## V2Fe2PtNi3 [I4mm], keeping the Mn2Fe2PtNi3 lattice
r2SCAN meta-GGA results
remark: doubtful: it relaxed to a cell whose proportions differ from the given one's by over 8%
magnetic moment: 1.30 μB per atom

## TiFe4Ir [F-43m], moments aligned in the same direction
HISS results
magnetic moment: 1.85 μB per atom

## H4MnAs3NS6 [R3]
r²SCAN+rVV10 results
electron effective mass: 0.82 electron masses

## GaBiSe2Te [P3m1], -0.8% biaxial strain in the (0001) plane
r2SCAN meta-GGA results
density of states within about 0.2 eV of the Fermi level: 0.057 states/eV per atom

## AgPbBi2Te4 [P2/m], under an applied pressure of 2 GPa
GGA-PBEsol results
volume: 29.3 Å³ per atom

## ordered Sn0.5Si0.5P [I-42d]
PET-MAD-S 1.6 (machine-learned potential) results
formation energy: 0.06 eV per atom

## Cs2PdF3Br [Amm2], (001) plane strained biaxially by -1.5%
HSE06 hybrid DFT results
lattice constant a: 4.106 Å
lattice constant b: 10.54 Å
lattice constant c: 8.736 Å
density: 4.470 g/cm³
mean distance to the nearest neighbour: 2.345 Å
shortest distance from Pd to its first shell of neighbours: 1.969 Å

## TiNb2TaC4 [P2/m], +2.4% shear strain between [100] and [010]
GGA-PBEsol results
calculated band gap: 0.00 eV